First-principles data

Formula & Case & Functional & Remark & per-cell infrared absorption intensity for light polarized normal to the surface [km/mol] \\
\hline
amorphous SiO$_2$ surface with 4.1 OH groups per nm² & band of the Si-O stretch of OH bonded to Si (mixed with the motion of the slab's own bonds; the lower in wavenumber of 2 such; one mode per cell) at the reacting site before the step O-H* + O-MoOCl3* → (O)2MoOCl2* + HCl (earlier: MoOCl4 binds at O-H and loses Cl as HCl), 1.5 nm² cell & rev-vdW-DF2 & not checked against measurements; one small patch, and a learned potential made the glass & 9.6 \\
β-Si$_3$N$_4$(0001) with surface densities of 6.0 nm⁻² for NH$_2$ and 6.0 nm⁻² for NH & band of the symmetric N-H stretch of NH2 bonded to Si (one mode per cell) at the reacting site after the step Ru(chd)(CO)3 → Ru(chd)(CO)2* + CO (chd = 1,3-cyclohexadiene), 1.5 nm² cell & PBEsol & not checked against measurements; the product may have lower forms & 0.5 \\